Q: What does ωB97X-D3(BJ) give for gaseous MoCp2Me2⁺ (doublet, cation of: bis(cyclopentadienyl)dimethylmolybdenum)?
A: The smallest molybdenum–carbon internuclear separation (central atom to ligand) is 2.186 angstrom, the maximum centre-to-ligand Mo–C distance is 2.343 angstrom, the carbon–molybdenum–carbon angle is 82 deg, the lowest value of ∠C–Mo–Cp is 105 deg, the greatest angle between the Mo–C and Mo–Cp vectors is 106 deg and the Cg–Mo–Cg angle (Cg = Cp ring centroid) is 139 deg.

Task: estimate the DFT-r2SCAN result for a Zn atom (bonded to 5 O; 3.62 Å from the defect) at an O vacancy holding one H (charge +1; as H on metal; the missing O was bonded to 1 In, 1 Ga and 2 Zn; nearest metals Ga at 1.9 Å, Zn at 2.0 Å, Zn at 2.4 Å, In at 2.8 Å and Zn at 3.6 Å) in amorphous In-Ga-Zn oxide (In:Ga:Zn = 1:3:6) (remark: not checked against measurements; a learned potential made the glass; without the cell's charged background, about 0.2 eV higher per unit of positive charge; with the core hole its sign may differ).
Answer: initial-state Zn 1s core-level binding energy shift relative to the Zn average in the defect-free film -0.03 eV and initial-state zinc 1s core-electron binding energy minus that of the same atom without the defect 0.05 eV

Q: What does r2SCAN+rVV10 give for a loss peak (mostly the O-H stretch of weakly hydrogen-bonded OH bonded to Si; the higher in wavenumber of 2 such) in the infrared difference spectrum (after less before, reacting groups only, field normal to the surface, 20 cm-1 line width) of the step O-H* + O-HfCl3* → (O)2HfCl2* + HCl (earlier: HfCl4 binds at O-H and loses Cl as HCl) on amorphous SiO2 surface model (OH coverage = 4.1 nm⁻²) (supercell cross-section 1.5 nm²) (remark: such values missed their lab check in r2SCAN+rVV10; one small patch, and a learned potential made the glass; the product may have lower forms)?
A: The wave number (harmonic) is 3750 cm^-1.

Task: estimate the DFT-r2SCAN result for an In atom (bonded to 6 O; 3.80 Å from the defect) at an O vacancy holding one H (charge -1; as H on metal; the missing O was bonded to 3 In and 1 Ga; nearest metals Ga at 1.6 Å, In at 1.7 Å, In at 2.3 Å, In at 2.5 Å and Ga at 3.7 Å) in a-InGaZnO (In:Ga:Zn = 3:2:1) (remark: not checked against measurements; a learned potential made the glass; it may ionize in a larger cell; metals trap two of the electrons, and in HSE06 such forms are almost never as stable as charge +1; without the cell's charged background, about 0.2 eV higher per unit of positive charge; with the core hole its sign may differ).
Answer: initial-state In 1s core-level binding energy shift relative to the In average in the defect-free film -0.03 eV and initial-state indium 1s core-electron binding energy minus that of the same atom without the defect -0.05 eV

Q: What does LAK + Landauer transport give for the Σ29 (520)[001] symmetric tilt grain boundary in fcc Rh (remark: the same calculation in r2SCAN missed its lab check)?
A: The ASR (area-specific resistance) is 0.460 fΩ m², the mean reflection coefficient for electrons is 52.3 % and the area-normalised Landauer conductance, G/A is 1.136 ×10¹⁵ S/m².

Task: estimate the DFT-HSE06 result for an O vacancy near the interface of SiO2 on Si(111) (2.2 Å into the amorphous SiO2 from interface 2, at a site bonded to 2 Si) (remark: one site in one model; this method missed its lab check).
Answer: isotropic Si-29 hyperfine coupling constant of the atom with the largest spin density, charge state +1 -1264.0 MHz

Task: estimate the a mean-field microkinetic model on r2SCAN+rVV10//rev-vdW-DF2 (worse than guessing on published processes) result for thermal ALD of CuAl2 on Al-terminated θ-CuAl2(001) from Cu(P(CH3)3)Cp, then AlCl3, then H2 (doses: 10 Pa for 2 s then 100 Pa for 10 s then 100 Pa for 10 s, with 5 s purges) (remark: this model missed its lab check; the precursor already loosens a ligand as it lands; the model has no sink for the precursor's carbon, so any that stays limits growth; some by-products' volatility is assumed; saturation is unsure, as dense layers rebuild the surface; no growth of CuAl2, with solid C favoured; that may be false, as this functional puts deposition too far uphill; not yet steady; a gap in growth may be false, as a full layer can jam in the model).
Answer: net Al growth per cycle at 100 °C 0.00 atoms/nm², net Cu growth per cycle at 100 °C 0.0090 atoms/nm², net Al growth per cycle at 200 °C -0.0056 atoms/nm², net Cu growth per cycle at 200 °C 0.015 atoms/nm², net Al growth per cycle at 300 °C 0.00 atoms/nm² and net Cu growth per cycle at 300 °C 0.0065 atoms/nm²

Q: What does r2SCAN+rVV10//rev-vdW-DF2 give for SiO adsorbed on Al/Co-terminated CoAl(110) (remark: the same calculation in rev-vdW-DF2 missed its lab check on binding energies; the slab's lower magnetic state isn't used)?
A: The harmonic-oscillator adsorption free energy at 10 Pa, 200 °C is -2.00 eV, the harmonic-oscillator adsorption free energy at 10 Pa, 300 °C is -1.75 eV and the harmonic-oscillator adsorption free energy at 10 Pa, 400 °C is -1.51 eV.

Q: What does binary-encounter-Bethe (BEB) theory on Hartree-Fock orbitals with an ωB97M-V threshold give for gaseous BF(OH2) (name: aquafluoroboron) (remark: not checked against measurements)?
A: The peak value of the total electron ionisation cross-section Q_ion is 5.03 Å² and the energy of the electron-impact ionisation cross-section maximum is 91 eV.

Q: What does r2SCAN with HSE06 band edges + a polaron self-interaction correction give for Zr on the Pb site in tetragonal lead titanate (P4mm, #99) (remark: less sure for a partly filled d or f shell; the host's gap is unsure)?
A: The charge-state transition level (+2/+1) referenced to the VBM is 2.80 eV and the charge-state transition level (+2/+1) under the CBM is 0.26 eV.

Q: What does B2GP-PLYP-D3(BJ)//ωB97X-D3(BJ) give for the reaction VO2Br(g) + e⁻ → VO2⁻(g) + Br(g) (remark: not checked against measurements; the double hybrid and the other functionals disagree)?
A: The 0 K thermochemical limit for the reaction is 2.48 eV.

Task: estimate the transition-state theory on CCSD(T)//PBE0-D3(BJ) result for the gas-phase reaction InEt2(hmds) + HF → InEtF(hmds) + C2H6 (hmds: bis(trimethylsilyl)amido) (remark: not checked against measurements; the barrier from the reactants' complex may be much higher).
Answer: log10 of the pseudo-first-order rate constant in s⁻¹ at 100 Pa of co-reactant and 200 °C -0.6, log10 of the pseudo-first-order rate constant in s⁻¹ at 100 Pa of co-reactant and 300 °C -0.1 and log10 of the pseudo-first-order rate constant in s⁻¹ at 100 Pa of co-reactant and 400 °C 0.3